[derived from diffusion Monte Carlo on cohesion (with LDA's fixed nodes) and from the RPA on formation and cohesion (on r2SCAN's orbitals)] palmierite-type Ba₃(PO₄)₂: cohesive energy missed by the RPA = 0.20 eV per atom
[derived from diffusion Monte Carlo on cohesion (with LDA's fixed nodes) and from the RPA on formation and cohesion (on r2SCAN's orbitals)] trigonal SrCa₂P₂ [#164]: cohesive energy missed by the RPA = 0.16 eV per atom
[derived from diffusion Monte Carlo on cohesion (with LDA's fixed nodes) and from the RPA on formation and cohesion (on r2SCAN's orbitals)] trigonal Ca₂H₃I [#164]: cohesive energy missed by the RPA = 0.17 eV per atom
[derived from diffusion Monte Carlo on cohesion (with LDA's fixed nodes) and from the RPA on formation and cohesion (on r2SCAN's orbitals)] trigonal S [#154]: cohesive energy missed by the RPA = 0.09 eV per atom
[derived from diffusion Monte Carlo on cohesion (with LDA's fixed nodes) and from the RPA on formation and cohesion (on r2SCAN's orbitals)] rhombohedral Mg₃Al₂Se₆ [#166]: cohesive energy missed by the RPA = 0.23 eV per atom
[derived from diffusion Monte Carlo on cohesion (with LDA's fixed nodes) and from the RPA on formation and cohesion (on r2SCAN's orbitals)] tetragonal Sr₃Al₂O₆ [#139]: cohesive energy missed by the RPA = 0.26 eV per atom
[derived from diffusion Monte Carlo on cohesion (with LDA's fixed nodes) and from the RPA on formation and cohesion (on r2SCAN's orbitals)] cubic AlN [#216]: cohesive energy missed by the RPA = 0.19 eV per atom
[derived from diffusion Monte Carlo on cohesion (with LDA's fixed nodes) and from the RPA on formation and cohesion (on r2SCAN's orbitals)] tetragonal Be₂TeSe [#122]: cohesive energy missed by the RPA = 0.17 eV per atom
[derived from diffusion Monte Carlo on cohesion (with LDA's fixed nodes) and from the RPA on formation and cohesion (on r2SCAN's orbitals)] monoclinic Li₂CaI₄ [#12]: cohesive energy missed by the RPA = 0.21 eV per atom
[derived from diffusion Monte Carlo on cohesion (with LDA's fixed nodes) and from the RPA on formation and cohesion (on r2SCAN's orbitals)] trigonal Sr₂Mg(CO₃)₃ [#159]: cohesive energy missed by the RPA = 0.28 eV per atom
[derived from diffusion Monte Carlo on cohesion (with LDA's fixed nodes) and from the RPA on formation and cohesion (on r2SCAN's orbitals)] α-TeO₂: cohesive energy missed by the RPA = 0.04 eV per atom
[derived from diffusion Monte Carlo on cohesion (with LDA's fixed nodes) and from the RPA on formation and cohesion (on r2SCAN's orbitals)] monoclinic As2Se3 [P21/c]: cohesive energy missed by the RPA = 0.11 eV per atom
[derived from diffusion Monte Carlo on cohesion (with LDA's fixed nodes) and from the RPA on formation and cohesion (on r2SCAN's orbitals)] monoclinic BaSrSiS₄ [#11]: cohesive energy missed by the RPA = 0.14 eV per atom
[derived from diffusion Monte Carlo on cohesion (with LDA's fixed nodes) and from the RPA on formation and cohesion (on r2SCAN's orbitals)] B1 LiH: cohesive energy missed by the RPA = 0.10 eV per atom
[derived from diffusion Monte Carlo on cohesion (with LDA's fixed nodes) and from the RPA on formation and cohesion (on r2SCAN's orbitals)] LiAlAs2O7 [C2]: cohesive energy missed by the RPA = 0.23 eV per atom
[derived from diffusion Monte Carlo on cohesion (with LDA's fixed nodes) and from the RPA on formation and cohesion (on r2SCAN's orbitals)] cubic perovskite SrSiO₃: cohesive energy missed by the RPA = 0.25 eV per atom
[derived from diffusion Monte Carlo on cohesion (with LDA's fixed nodes) and from the RPA on formation and cohesion (on r2SCAN's orbitals)] triclinic (C₄H₄N₂)(C₂I₂) [#2]: cohesive energy missed by the RPA = 0.28 eV per atom
[derived from diffusion Monte Carlo on cohesion (with LDA's fixed nodes) and from the RPA on formation and cohesion (on r2SCAN's orbitals)] monoclinic SrAl₂O₄ [#4]: cohesive energy missed by the RPA = 0.24 eV per atom
[derived from diffusion Monte Carlo on cohesion (with LDA's fixed nodes) and from the RPA on formation and cohesion (on r2SCAN's orbitals)] orthorhombic Mg₅TeSe₄ [#71]: cohesive energy missed by the RPA = 0.20 eV per atom
[derived from diffusion Monte Carlo on cohesion (with LDA's fixed nodes) and from the RPA on formation and cohesion (on r2SCAN's orbitals)] cubic Ba₂CaTeO₆ [#225]: cohesive energy missed by the RPA = 0.10 eV per atom